Computed values

With PBEsol+U, we obtain for K$_2$CoTe$_2$ (Ibam, orthorhombic) a low-frequency dielectric constant of 8.8.